When A-type lanthanum(III) oxide (+2% strain along the [0001] axis, no transverse cell relaxation) is calculated with PBE, the lowest zone-center optical phonon frequency (negative if imaginary) is 93.65 cm^-1, the ε∞ (isotropic average) is 4.725, the directionally averaged long-wavelength refractive index is 2.174 and the birefringence (ne − no) is -0.039. In the lab, unstrained La2O3 (P-3m1) shows an electronic permittivity of 4 (from refractive index squared) and a refractive index of 2.03 (at 589 nm, only one index listed).
When WTiO₅ (I4mm) is calculated with PET-OMAD-S+D3(BJ) (machine-learned potential), the lowest zone-center optical phonon frequency (negative if imaginary) is -188.0 cm^-1.
We ran PET-MAD-S 1.6 (machine-learned potential) on ordered Ga₀.₈Al₀.₂Sb (I4̄m2) and found that its lowest zone-center optical phonon frequency (negative if imaginary) is 45.19 cm^-1.
When SnAg₂Pd (Fm3̄m) is calculated with PET-OMat-S (machine-learned potential), the lowest zone-center optical phonon frequency (negative if imaginary) is 91.55 cm^-1.
When a sheet of CdPSe3 (+1% biaxial strain in its plane) is calculated with r2SCAN (remark: doubtful), the lowest zone-center optical phonon frequency (negative if imaginary) is 23.18 cm^-1.
We ran SevenNet-0 (machine-learned potential) on Sc₂H₃P₃O₉ (P6₃/m) ((0001)-plane biaxial strain: +1.2%) and found that its lowest zone-center optical phonon frequency (negative if imaginary) is 75.15 cm^-1.
We ran GFN1-xTB (tight binding) on wurtzite gallium(III) arsenide (P6₃mc) ((0001)-plane biaxial strain: -0.75%) and found that its lowest zone-center optical phonon frequency (negative if imaginary) is 46.51 cm^-1.
When ordered In₀.₅Ga₀.₅P (P4̄m2) (using the InGaAs₂ cell parameters) is calculated with r²SCAN+rVV10+SOC, the lowest zone-center optical phonon frequency (negative if imaginary) is 88.79 cm^-1.
We ran PET-OMAD-S (machine-learned potential) on a sheet of TlBr (thallous bromide) (biaxial strain ε∥ = +3.2%) and found that its lowest zone-center optical phonon frequency (negative if imaginary) is 20.51 cm^-1.
We ran PBE on RuOsAs₄ (P2/m) (uniaxial [001] strain of +1.5%) and found that its lowest zone-center optical phonon frequency (negative if imaginary) is 128.9 cm^-1.
We ran PET-MAD-S 1.6 (machine-learned potential) on ordered Ga₀.₂₅Al₀.₇₅As (Amm2) and found that its lowest zone-center optical phonon frequency (negative if imaginary) is 66.39 cm^-1.
When Ba4MoWCr2O12 (I4/mmm) is calculated with MACE-MPA-0 (machine-learned potential) (remark: not the ground state), the lowest zone-center optical phonon frequency (negative if imaginary) is 82.30 cm^-1.
We ran SevenNet-0 (machine-learned potential) on AlGaBAs₃ (P3m1) (+1.6% biaxial strain in (0001), no Poisson relaxation) and found that its lowest zone-center optical phonon frequency (negative if imaginary) is 62.20 cm^-1.
When mackinawite (FeS) (P4/nmm) is calculated with r²SCAN+rVV10, the lowest zone-center optical phonon frequency (negative if imaginary) is 261.3 cm^-1.
We ran PET-OMat-S (machine-learned potential) on Co₂MoTi (Cmmm) and found that its lowest zone-center optical phonon frequency (negative if imaginary) is 46.45 cm^-1.
When CsZnAs3O6 (R3) is calculated with PBEsol, the lowest zone-center optical phonon frequency (negative if imaginary) is 56.43 cm^-1.
When LiOH (anhydrous lithium hydroxide) (P4/nmm) (uniaxial [110] strain of -2.4%) is calculated with PBEsol+D3(BJ)-ATM, the lowest zone-center optical phonon frequency (negative if imaginary) is 242.4 cm^-1, the ε∞ (isotropic average) is 2.429 and the directionally averaged long-wavelength refractive index is 1.558. When unstrained LiOH (P4/nmm) is measured, the refractive index is 1.464.
We ran LDA on BiAuPI (R3m) and found that its lowest zone-center optical phonon frequency (negative if imaginary) is 53.77 cm^-1.
When ordered Zr₀.₅Ti₀.₅O₂ (I4̄m2) ((001)-plane biaxial strain: -3%) is calculated with PBE, the lowest zone-center optical phonon frequency (negative if imaginary) is 37.77 cm^-1.
When ordered Sn₀.₂₅Si₀.₇₅ (R3m) (using the GeSi₃ cell parameters) is calculated with CHGNet 0.3.0 (machine-learned potential), the lowest zone-center optical phonon frequency (negative if imaginary) is 24.27 cm^-1.
When ZrSSe (P3m1) is calculated with PET-OMAD-S+D3(BJ) (machine-learned potential), the lowest zone-center optical phonon frequency (negative if imaginary) is 127.7 cm^-1.
We ran r²SCAN+rVV10 on AlOCl (aluminum oxide chloride) (Pmmn) (+2% strain along the [100] axis, no transverse cell relaxation) and found that its lowest zone-center optical phonon frequency (negative if imaginary) is 129.5 cm^-1.
We ran Tersoff (force field) on wurtzite Si₀.₅Ge₀.₅ (P6₃mc) ((0001)-plane biaxial strain: +3%) and found that its lowest zone-center optical phonon frequency (negative if imaginary) is 118.5 cm^-1.
When HfGe₂Si₃N₈ (Pm) is calculated with PBEsol, the lowest zone-center optical phonon frequency (negative if imaginary) is 43.06 cm^-1 and the ε∞ (isotropic average) is 5.190.